First-principles data

## amorphous InGaZnO4 (cooled at 3 K/ps), O atom (bonded to 1 Ga and 3 Zn; 3.21 Å from the defect) at an O vacancy holding two H (charge 0; as two H on metals; the missing O was bonded to 3 In and 1 Zn; nearest metals Zn at 1.9 Å, In at 2.2 Å, In at 2.2 Å, In at 2.3 Å and Ga at 3.1 Å)
LAK on r2SCAN geometries results
remark: such values missed their lab check; a learned potential made the glass; the sign means little, as η is near 1
nuclear quadrupole coupling constant C_Q of ¹⁷O: 1.83 MHz

## α-cristobalite SiO2(101) with 4.9 single silanols per nm², reaction O-ZrCl3* + NH3 → O-ZrCl2(NH2)* + HCl (co-reactant's ligand exchange; following O-H* + ZrCl4 → O-ZrCl3* + HCl; the grafted Zr is bonded to one O and one OH of the surface), 1.63 nm² cell
ωB97M-V//r2SCAN+rVV10 results
remark: not checked against measurements
E_ads before reaction (negative = bound): -1.21 eV
E_rxn (separated products vs. separated reactants): 0.91 eV
E(separated products, best site found) − E(separated reactants): 0.86 eV
energy change from separated reactants to products still adsorbed on the surface: 0.71 eV
E_des (product): 0.21 eV